Computed values

The etch step *Zr + *OH + HCl(g) + H2O(g) → *Zr-Cl + H2O(g) + H2O(g) (HCl turning OH into H2O, with H2O as the proton's relay) on hydroxylated monoclinic ZrO$_{2}$(001) with 7.5 bridging OH per nm² (computational cell spanning 1.07 nm² in the surface plane) was studied in RPBE//r2SCAN+rVV10 (remark: not checked against measurements; a better way to the gas may need less; no saddle was found), where its largest forward energy span between any two states of the reaction profile, including desorption equals 0.65 eV.
A defect pair of W substituting for Hf and Lu substituting for Hf (WHf–LuHf) in monoclinic hafnium(IV) oxide (charge state 0, total spin 1/2, approximate point group C1) was studied in HSE06 hybrid DFT, where its total spin-up minus spin-down population of the Hf atoms equals 0.03 electrons, its total spin-up minus spin-down population of the Lu atoms equals 0.00 electrons, its total spin-up minus spin-down population of the O atoms equals 0.21 electrons and its total spin-up minus spin-down population of the W atoms equals 0.76 electrons.
Off-center Cl on the Al site in Al$_{6}$Re (Cmcm, orthorhombic) (crystallographic Al site with multiplicity 8 and Wyckoff letter e) was studied in LAK + defect scattering theory (remark: not checked against measurements; only the initial slope, as a whole at.% may add far less), where its average residual resistivity per at.% over crystal directions, dilute limit equals 71.1 μΩ cm per at.%.
Mg 5-atom cluster on dimerized Si(100)-(2×1) carrying a single H on every dimer atom (most stable cluster geometry obtained, surface reaction not included) was studied in DFT (PBEsol) (remark: the same calculation in r2SCAN+rVV10 missed its lab check; a lower flat form between the capping groups may have been missed; a larger cell may hold a lower, longer shape; rests on an intact structure that is metastable against reacting with the surface; a cluster changed between flat and heaped in this method; the flat form isn't level), where its excess energy per atom relative to the bulk metal equals 0.95 eV, its mean adsorption energy per atom relative to free atoms (positive = exothermic) equals 0.76 eV and its energy to split into supported clusters of 3 and 2 atoms equals 0.33 eV.